Calculated properties

ScBCO, nanosheet | DFT-LDA (remark: doubtful) | ionization potential 5.1 eV
ordered ZrS$_{0.5}$Se$_{1.5}$, nanosheet | rev-vdW-DF2 | ionization potential 5.9 eV
ordered GaSe$_{0.5}$S$_{0.5}$, nanosheet, +1% biaxial strain in its plane | r2SCAN meta-GGA (remark: doubtful) | ionization potential 6.3 eV
WSeTe, nanosheet, +1.6% biaxial strain in its plane | GGA-PBE (remark: doubtful) | ionization potential 5.3 eV
ordered MoS$_{0.5}$Se$_{1.5}$, nanosheet, +2.25% biaxial strain in its plane | GGA-PBEsol (remark: doubtful) | ionization potential 5.4 eV
GeBi$_2$S$_4$, nanosheet | r2SCAN meta-GGA (remark: doubtful) | ionization potential 6.3 eV
hafnium(IV) sulfide, nanosheet, +2% uniaxial strain along a shortest lattice vector | GGA-PBEsol | ionization potential 6.4 eV
GaInSSe, nanosheet | DFT-LDA (remark: doubtful) | ionization potential 5.8 eV
PbO, sheet, on the lattice of SnO | GGA-PBEsol | ionization potential 5.0 eV
ordered WTe$_{1.5}$S$_{0.5}$, nanosheet, +1.5% biaxial strain in its plane | rVV10 (remark: doubtful) | ionization potential 5.2 eV
Zr$_3$S$_2$Se$_4$, nanosheet | GGA-PBE | ionization potential 5.8 eV
Bi$_2$SnTe$_4$, nanosheet, on the lattice of GeBi2Te4 | WC | ionization potential 4.9 eV
Hf$_3$S$_5$Se, nanosheet | GGA-PBEsol | ionization potential 6.0 eV
SnSrF$_2$I$_2$, nanosheet, on the lattice of CaSnF2I2 | DFT-LDA (remark: doubtful) | ionization potential 6.1 eV
CdI2, sheet | GGA-PBEsol | ionization potential 6.3 eV
germanium(II) sulfide, nanosheet | HSE06@PBE | ionization potential 5.5 eV
TiSSe, nanosheet, on the lattice of ZrSSe | r2SCAN meta-GGA | ionization potential 6.3 eV
PtSnSe$_4$, nanosheet, -1.5% biaxial strain in its plane | GGA-PBEsol | ionization potential 5.4 eV
Sb$_2$SeTe$_2$, nanosheet | HSE06 hybrid DFT | ionization potential 5.3 eV
SnZrS$_4$, nanosheet, on the lattice of ZrSnSe4 | GGA-PBEsol | ionization potential 6.7 eV
HfSeTe, nanosheet, +6% biaxial strain in its plane | HSE06 hybrid DFT (remark: doubtful) | ionization potential 5.4 eV
tin(II) oxide, nanosheet | GGA-PBEsol | ionization potential 5.5 eV
WMoS4, sheet | GGA-PBE | ionization potential 5.8 eV
BiSnSbTe$_4$, nanosheet | HSE06@PBE | ionization potential 5.1 eV
InSbTe$_3$, nanosheet, +3.2% biaxial strain in its plane | GGA-PBEsol (remark: doubtful) | ionization potential 5.4 eV
PbPS$_3$, nanosheet, +4% biaxial strain in its plane | LAK | ionization potential 6.5 eV
Pt$_3$HfSe$_8$, nanosheet, +2.4% biaxial strain in its plane | GGA-PBE | ionization potential 5.7 eV
ReNbS2Te2, sheet | GGA-PBE (remark: doubtful) | ionization potential 4.2 eV
BiSbSeTe2, sheet | GGA-PBEsol | ionization potential 5.1 eV
GeP, sheet | PBE0@PBE | ionization potential 6.3 eV
AlCuI$_4$, nanosheet | GGA-PBE | ionization potential 4.8 eV
Hf2Zr2Se3S5, sheet, +3% biaxial strain in its plane | HSE06 hybrid DFT | ionization potential 6.8 eV